short-circuited TiN(111)/wz-Al0.67Sc0.33N(0001)/TiN(111) heterostructure with each electrode terminated by its Ti plane, 8 cation planes, ordered zigzag-chain alloy, strained rock-salt TiN (film lattice), abrupt monodomain, Mo replacing the metal of the top electrode's first plane, P toward the top interface by r2SCAN+rVV10 (remark: not checked against measurements; the electrode is strained by up to 5.6%) → out-of-plane zero-field polarization of the structure in the film's middle (counted from the layered hexagonal structure) 111.9 μC/cm², electric displacement field in the film's middle 114.8 μC/cm², out-of-plane strain in the film's middle (relative to the bulk at the same in-plane lattice) 0.7 %
a-GaZnO (Ga:Zn = 1:1), Ga atom (bonded to 4 O; 3.66 Å from the defect) at an O vacancy (charge +2; the missing O was bonded to 2 Ga and 1 Zn; nearest metals Ga at 2.0 Å, Ga at 2.4 Å, Zn at 2.7 Å, Ga at 3.5 Å and Ga at 3.7 Å) by HSE06 on r2SCAN geometries (remark: such values missed their lab check; a learned potential made the glass) → quadrupole coupling C_Q of ⁷¹Ga -21.3 MHz
amorphous InGaZnO_x (In/Ga/Zn molar ratio 5/1/3), In atom (bonded to 6 O; 2.60 Å from the defect) at an O vacancy holding two H (charge +2; as one H on metal and a hydroxyl; the missing O was bonded to 2 In and 2 Zn; nearest metals In at 1.9 Å, Zn at 2.1 Å, Zn at 2.2 Å, In at 2.6 Å and Zn at 3.7 Å) by LAK on r2SCAN geometries (remark: such values missed their lab check, which had only other elements; a learned potential made the glass; the sign means little, as η is near 1) → quadrupole coupling C_Q of ¹¹⁵In 114 MHz
hexagonal boron nitride, substitutional Al on the B site (Al_B), at the measured lattice, charge -1, spin 1/2, about Cs symmetry, nucleus: N with 2 B at 1.41 Å and 1 Al at 1.78 Å, 3.63 Å from the atom with the most spin, mean of 2 alike by hybrid DFT (HSE06) (remark: this charge is never the stable one) → principal ¹⁴N hyperfine value (smallest in size) 2.99 MHz, principal ¹⁴N hyperfine value (middle in size) 3.03 MHz, principal ¹⁴N hyperfine value (largest in size) 4.58 MHz, core-polarization part of the isotropic ¹⁴N hyperfine coupling -0.30 MHz
diamond-cubic germanium (space group Fd-3m), substitutional Mn impurity (Mn_Ge), at the measured lattice, charge -2, spin 5/2, about Td symmetry, nucleus: Ge with 4 Ge at 2.44 to 2.45 Å, 6.19 Å from the atom with the most spin, mean of 12 alike by hybrid DFT (HSE06) (remark: the isotropic part lacks core polarization) → principal ⁷³Ge hyperfine value (smallest in size) -1.31 MHz, principal ⁷³Ge hyperfine value (middle in size) -1.33 MHz, principal ⁷³Ge hyperfine value (largest in size) -1.56 MHz
α-aluminium oxide, interstitial Ta (Ta_i), charge 0, spin 1/2, about C1 symmetry, nucleus: O with 3 Al at 1.81 to 1.93 Å and 1 Ta at 2.18 Å, 2.18 Å from the atom with the most spin by DD-PBE0 on HSE06 geometries → isotropic ¹⁷O hyperfine coupling a -0.57 MHz, axial ¹⁷O hyperfine coupling b (A∥ = a + 2b) -5.10 MHz, net spin on the atom (in its Voronoi cell) 0.050 electrons
α-AlF3(01-12) with one added AlF3 unit, ligand transfer F* + GeCl4 → Cl* + GeFCl3, which hands Cl to the added Al atom (originally bonded to 5 F), 1.92 nm² cell by HSE06-D3(BJ)//r2SCAN+rVV10 (remark: not checked against measurements; the product has a lower form) → reaction energy (from the separated reactants to the separated products) 0.74 eV, desorption energy of the gaseous product 0.50 eV
gaseous YCl2(NEt2)⁻, doublet, rearranged, anion of: dichloro(diethylamido)yttrium by ωB97X-D3(BJ) → shortest Y-Cl distance 2.525 Å, Y-N distance 2.149 Å
HfO2:Y (Pca2₁, 6.25% cation-site substitution, 1.56% of O sites vacant for charge balance), (001)-oriented film at -3% biaxial strain, single Hf30Y2O63 special quasirandom structure, lowest unconstrained polarization-switching path found for 32 formula units by r2SCAN+rVV10 → volume per cation site (at the transition state) 32.31 Å³, calculated band gap (at the transition state) 3.91 eV
amorphous GeS2, one Ne atom, at one cell's bottleneck, in a ring of 9 Ge and 9 S atoms, centred 2.63 Å from the nearest atom of the undisturbed glass, closest contact Ne to S 2.94 Å by rev-vdW-DF2 on r2SCAN+rVV10 geometries (remark: not checked against measurements; a learned potential made the glass) → barrier to permeation (highest point of the easiest path through the glass, relative to the free gas) 0.14 eV, barrier to diffusion (highest point of the easiest path through the glass, relative to the lowest site) 0.21 eV
first transition state in the aqueous cleavage of the Ge-Ge bond of Ge(GeH3)(OH)2-GeH3 (a cluster model of germanium) by F⁻, no further explicit waters, etchant at 1 mol/L, associative path; at this point: Ge-F forms by ωB97M-V/SMD//B3LYP-D4 → Ge-Ge Wiberg bond order (bond to the leaving group) 0.92, intrinsic atomic orbital charge on the central Ge 0.95 e, intrinsic atomic orbital charge on the leaving Ge 0.23 e, Ge-F Wiberg bond order (forming bond) 0.08
bare (110) face of RuAl, C atom (bonded to 3 H and N; one of 8 alike) of intact adsorbed Zr(NMe2)4, coverage 1.00 × 10¹⁴ cm⁻² by r2SCAN ΔSCF on r2SCAN+rVV10 geometries (remark: not checked against measurements) → core-level C 1s binding-energy shift (relative to C bonded to 3 H and N in gaseous Zr(NMe2)4, a mean over 8 such atoms, after adding the adsorbate-free surface's work function) -0.68 eV, initial-state part of the C 1s shift (relative to C bonded to 3 H and N in gaseous Zr(NMe2)4, a mean over 8 such atoms, after adding the adsorbate-free surface's work function) 1.52 eV, final-state (screening) part of the C 1s shift (relative to C bonded to 3 H and N in gaseous Zr(NMe2)4, a mean over 8 such atoms, after adding the adsorbate-free surface's work function) -2.20 eV